[HSE06 (partly with r²SCAN force constants) + T-matrix] α-germanium, point defect Ta_Ge, defect charge -1, spin magnetic moment 2 μ_B (remark: not checked against measurements; leaves out scattering by the defect's spin or reorientation; from a small supercell, whose images affect the defect strongly): lowest resonant phonon-scattering frequency, sharp or broad, from the scattering phase shifts = 1.8 THz